{"formula": "In₃Al₂GaP₆", "sg": "C2/m, no. 12", "xc": "HISS", "electronic density of states near the Fermi level (within about 0.4 eV) [states/eV per atom]": 0.294}